Simulation summary

crystal, space group, functional, CIE 1976 lightness, CIELAB a*, b* (CIELAB color), "CIE 1976 a,b chroma"
HfCu₇Al₅ intermetallic, #44, DFT (r2SCAN), 81, 1, 2, 2
Sc₃Ru₂PdGa₃ intermetallic, #189, DFT (r2SCAN), 76, -1, -2, 2
CaRhAl4, Pmma, DFT (r2SCAN), 80, 1, 0.00, 1
Ca₅Ag₄Ge (calcium silver germanide), #123, DFT (r2SCAN), 81, 0.00, 8, 8
La₃P₂Se, #71, r2SCAN+rVV10, 60, -1, 0.00, 1
TiV₂B₄ (titanium vanadium boride), #71, DFT (r2SCAN), 77, 1, 3, 3
Ni₃RhAs₈ (nickel rhodium arsenide), #10, DFT (r2SCAN), 78, 0.00, -3, 3
Mg₃Ni₂Ga₃ intermetallic, #63, DFT (r2SCAN), 82, 4, 7, 8
LaAg₅Ga₂ intermetallic, #71, DFT (r2SCAN), 85, 0.00, 8, 8
Sr5Ag5Zn2, C2/m, DFT (r2SCAN), 85, 0.00, 3, 3
Ni₂B (nickel boride), #12, DFT (r2SCAN), 79, 1, 6, 6
Ba₂Pd₆Sb (barium palladium antimonide), #12, DFT (r2SCAN), 73, 1, 4, 5
CaPdAlGe2, I-4m2, DFT (r2SCAN), 73, 1, -4, 4
La₈AsP₃Te₄, #166, r2SCAN+rVV10, 58, -7, -3, 8
Ca₃RhIn₃Ge₂ (calcium rhodium indium germanide), #189, DFT (r2SCAN), 79, -7, 7, 10
BaAuGa₃ intermetallic, #63, DFT (r2SCAN), 78, 3, 1, 3
LaMnCuC (lanthanum manganese copper carbide), #129, DFT (r2SCAN), 76, -1, 4, 4
ordered Zr₀.₂₅Ti₀.₇₅N, #221, DFT (r2SCAN), 88, -6, 59, 60
Sr₄AuBi₂Sb₂ (strontium gold bismuth antimonide), #12, r2SCAN+rVV10, 73, -2, -2, 3
Sc₂Pd₄GaAl intermetallic, #164, DFT (r2SCAN), 68, 9, -8, 12
Ti₂Rh₂Zn intermetallic, #71, DFT (r2SCAN), 76, 0.00, -5, 5
Ca2MgPt7P3, I-4m2, DFT (r2SCAN), 79, 2, 6, 6
Ni₃Pd₂In₈ intermetallic, #65, DFT (r2SCAN), 77, 0.00, -6, 6
Sc₃Ag₂Sn intermetallic, #65, DFT (r2SCAN), 73, -2, 5, 5